With transition-state theory on HSE06-D3(BJ)//r2SCAN+rVV10, we obtain for tricarbonyl(trimethylenemethane)ruthenium adsorbed on a full inhibitor layer of (dimethylamino)trimethylsilane (bound by SiMe3(NMe2) + H* → SiC3H9* + C2H7N; 2.0 per nm²) on β-phase Si3N4(0001) covered by 6.0 OH and 6.0 NH per nm² (10 Pa gas pressure, 1.50 nm² cell) (remark: not checked against measurements; the slab has a lower form; with estimated vibrations) a log₁₀ of the equilibrium fractional surface coverage of the undissociated molecule at 250 °C, reactions excluded of -10.0. Calculations on the gas-phase DEA reaction RuOF3 + e⁻ → RuF3⁻ + O with ωB97M-V//ωB97X-D3(BJ) (remark: not checked against measurements) yield an E_th (thermochemical, 0 K) of 0.74 eV. Calculations on antimony incorporated on the titanium sublattice (Sb_Ti) in anatase titanium(IV) oxide with r2SCAN with HSE06 band edges + a hydrogenic model with r2SCAN's band mass (remark: the host's gap is unsure; this method missed its lab check) yield a donor level (+1/0) above E_v of 3.63 eV and a donor level (+1/0) below E_c of 0.00 eV. With r2SCAN, we obtain for monoclinic (P21/c) Hf0.5Zr0.5O2 with Y on 6.25% of the cation sites and compensating vacancies on 1.56% of the O sites (clamped to the polar phase's (001) plane at +1% biaxial strain, in its own lowest orientation, one quasi-random Hf15Zr15Y2O63 cell) (remark: not checked against measurements) a calculated band gap (counting any defect levels) of 4.3 eV. With B2GP-PLYP-D3(BJ)//ωB97X-D3(BJ), we obtain for the gas-phase dissociative ionization e⁻ + SeF → Se + F⁺ + 2 e⁻ (remark: not checked against measurements) an E_th (thermochemical, 0 K) of 20.71 eV. Calculations on an In atom (with a share of the trapped electrons; neighbours O at 2.16, 2.27, 2.35 and 2.45 Å; nearest metal In at 2.91 Å; 2.9 Å from the defect) at interstitial H (charge -1; as a hydroxyl; nearest metals Zn at 2.4 Å, Ga at 2.9 Å, In at 2.9 Å, In at 2.9 Å and In at 3.0 Å) in amorphous In-Ga-Zn-O (In:Ga:Zn = 2:1:1) with LAK ΔSCF on r2SCAN geometries (remark: not checked against measurements; a learned potential made the glass; it may ionize in a larger cell; metals trap two of the electrons, and in HSE06 such forms are almost never as stable as charge +1; without the cell's charged background, about 0.2 eV higher per unit of positive charge) yield an In 3d chemical shift in binding energy, referenced to the average of all In sites in the defect-free film of -0.28 eV. With r2SCAN-D4//ωB97X-D3(BJ), we obtain for electron-impact ion-pair formation from gas-phase LaFCl2 giving LaCl2⁺ and F⁻ (remark: not checked against measurements) an E_th (thermochemical, 0 K) of 9.38 eV. With RPBE ΔSCF on r2SCAN+rVV10 geometries, we obtain for a surface Ru atom (bonded to O and 9 Ru, and to O of the adsorbate; 1.1 Å below the adsorbate-free surface's top heavy atom; one of 2 alike) beside intact adsorbed butanal on Ru(0001), with a quarter layer of O in hcp hollows (2×2) (coverage 0.99 per nm²) (remark: its lab check passed, but had no case like this) a Ru 3d5/2 core-electron binding energy (CEBE) from E_F on a scale anchored to one measured line of 280.23 eV and a Ru 3d5/2 CLS relative to the substrate component of 0.23 eV. With PBEsol ΔSCF on r2SCAN+rVV10 geometries, we obtain for a surface Hf atom (bonded to 6 O, and to C of the adsorbate; 1.5 Å below the adsorbate-free surface's top heavy atom) beside intact adsorbed InMe3 on hydroxyl-covered monoclinic HfO2(-111) with OH densities of 2.3 nm⁻² (terminal) and 2.3 nm⁻² (bridging) (at a coverage of 0.76/nm²) (remark: its lab check passed, but had no case like this; less sure for a transition metal in a compound) a Hf 4f7/2 CLS relative to the substrate component of -0.04 eV. With HSE06 on r2SCAN+rVV10 geometries, we obtain for an M-phase (P21/c) Hf0.5Zr0.5O2 (100) film with 6 layers of metal ions and vacuum on both sides (Hf/Zr in alternate layers, double-sided adsorption, 1 NH3 per side, cell area 27 Å²) (remark: not checked against measurements) a surface energy per unit area (mean of both faces, relative to the crystal and free NH3 at 0 K) of 0.9 J/m², an E_form from bulk monoclinic P21/c and free molecular NH3 at 0 K of 259.7 meV per cation and an E_ads per NH3 on the clean slab (negative if exothermic) of -1.378 eV. With ωB97X-D3(BJ), we obtain for gaseous In(MeCp)Me2⁻ (doublet, rearranged, anion of: dimethyl(methylcyclopentadienyl)indium) a Hirshfeld charge on In of 0.22 e and a Hirshfeld spin population ρ_spin(In) of 0.69. With LAK, we obtain for SrHg2 (Imma) (r2SCAN structure, axes a < b < c) an areal ballistic conductance for transport normal to the (001) plane of 0.383 ×10¹⁵ S/m², an areal ballistic conductance for transport normal to the (100) plane of 0.384 ×10¹⁵ S/m², an areal ballistic conductance for transport normal to the (010) plane of 0.371 ×10¹⁵ S/m², an areal ballistic conductance for transport normal to the (110) plane of 0.416 ×10¹⁵ S/m², an areal ballistic conductance for transport normal to the (101) plane of 0.394 ×10¹⁵ S/m² and an areal ballistic conductance for transport normal to the (011) plane of 0.418 ×10¹⁵ S/m². With harmonic transition-state theory on r2SCAN+rVV10//rev-vdW-DF2, we obtain for Mo(C2H4)Br3* dissociation into MoBr3* and C2H4* on Mo(110) (remark: the same calculation in rev-vdW-DF2 missed its lab check on barriers; a lower path, on which other bonds change too, may exist; a reactant or product has no intact minimum; further bonds break past the saddle) a lg(k_fwd/s⁻¹) at 200 °C of 3.1, a lg(k_fwd/s⁻¹) at 300 °C of 4.8 and a lg(k_fwd/s⁻¹) at 400 °C of 5.9. With PBEsol + Boltzmann transport with electron-phonon scattering, we obtain for tetragonal tungsten silicide (remark: the same calculation in r2SCAN missed its lab check) a phonon-limited electrical resistivity along a at 295 K of 12.9 micro-ohm cm, a phonon-limited electrical resistivity along c at 295 K of 8.63 micro-ohm cm, an electron-phonon resistivity ρ_e-ph at 295 K (inverse of the orientationally averaged conductivity) of 11.1 micro-ohm cm and an electron mean free path λ at 295 K, from the ρλ product and the phonon-limited resistivity of 41.8 nm. Calculations on tricarbonyl(trimethylenemethane)ruthenium adsorbed on a full inhibitor layer of acetylacetone (enol) (bound by Hacac → C5H7O2* + ½ H2; 2.4 per nm²) on clean Pt(111) (1.67 nm² of surface per supercell) with transition-state theory on r2SCAN+rVV10 (remark: not checked against measurements; with estimated vibrations) yield an Arrhenius activation energy for molecular desorption (250 °C) of 0.57 eV, a log10 of the prefactor of molecular desorption in s⁻¹ at 250 °C of 17.6, a common logarithm of k_des in s⁻¹ for the molecularly adsorbed species leaving intact at 150 °C of 10.7, a common logarithm of k_des in s⁻¹ for the molecularly adsorbed species leaving intact at 250 °C of 12.1 and a common logarithm of k_des in s⁻¹ for the molecularly adsorbed species leaving intact at 350 °C of 12.9. Calculations on near-interface oxygen vacancy in a-Al2O3/a-InGa3Zn2O8 (2.3 Å into the amorphous InGa3Zn2O8 from interface 2, total charge +1, reaction: H in the O vacancy → the vacancy + H on a nearby anion) with HISS (remark: one path at one site in one model; not checked against measurements) yield an E_TS − E_IS of 1.58 eV.